Simulation summary

Calculations on amorphous Si0.72Ca0.17Y0.11O0.562N0.809 with r2SCAN+rVV10 (remark: a learned potential made the glass; this method failed its lab check; its conductivities tend to be low) yield a Allen-Feldman thermal conductivity (600 K) of 1.18 W/(m K).
With r2SCAN+rVV10, we obtain for amorphous Si92Ca8 oxide (remark: a learned potential made the glass; this method failed its lab check; its conductivities tend to be low) a Allen-Feldman thermal conductivity (100 K) of 0.485 W/(m K), a Allen-Feldman thermal conductivity (150 K) of 0.677 W/(m K), a Allen-Feldman thermal conductivity (200 K) of 0.811 W/(m K), a Allen-Feldman thermal conductivity (250 K) of 0.908 W/(m K), a Allen-Feldman thermal conductivity (400 K) of 1.08 W/(m K) and a Allen-Feldman thermal conductivity (500 K) of 1.14 W/(m K).
With r2SCAN+rVV10, we obtain for amorphous La18.18Si18.18O63.64 (remark: a learned potential made the glass; this method failed its lab check; its conductivities tend to be low) a Allen-Feldman thermal conductivity (600 K) of 0.713 W/(m K).
With r2SCAN+rVV10, we obtain for amorphous Hf0.7La0.3O1.105N0.497 (remark: a learned potential made the glass; this method failed its lab check; its conductivities tend to be low) a Allen-Feldman thermal conductivity (600 K) of 0.874 W/(m K).
Calculations on amorphous La58Hf42 oxide with r2SCAN+rVV10 (remark: a learned potential made the glass; this method failed its lab check; its conductivities tend to be low) yield a Allen-Feldman thermal conductivity (600 K) of 0.833 W/(m K).
With r2SCAN+rVV10, we obtain for amorphous Si59H34C7 (density 2.000 g/cm³) (remark: a learned potential made the glass; the alloy has partly unmixed; this method failed its lab check; its conductivities tend to be low) a Allen-Feldman thermal conductivity (600 K) of 0.575 W/(m K).
With r2SCAN+rVV10, we obtain for amorphous Si26Ge5Se56S13 (remark: a learned potential made the glass; this method failed its lab check; its conductivities tend to be low) a Allen-Feldman thermal conductivity (600 K) of 0.162 W/(m K).
Calculations on amorphous As45Se35S20 with r2SCAN+rVV10 (remark: a learned potential made the glass; this method failed its lab check; its conductivities tend to be low) yield a Allen-Feldman thermal conductivity (100 K) of 0.136 W/(m K), a Allen-Feldman thermal conductivity (150 K) of 0.145 W/(m K), a Allen-Feldman thermal conductivity (200 K) of 0.149 W/(m K), a Allen-Feldman thermal conductivity (250 K) of 0.151 W/(m K), a Allen-Feldman thermal conductivity (400 K) of 0.153 W/(m K) and a Allen-Feldman thermal conductivity (500 K) of 0.154 W/(m K).